r²SCAN+rVV10//rev-vdW-DF2 gives SiH4(ads) on Si-terminated t-MoSi2(112) (Cl precoverage = 4.8 nm⁻²) (A = 1.24 nm²) (remark: the same calculation in rev-vdW-DF2 missed its lab check on clean surfaces) an adsorption energy (negative values indicate binding) of -0.22 eV and a change in adsorption energy relative to the clean surface (positive = weaker binding) of 0.00 eV.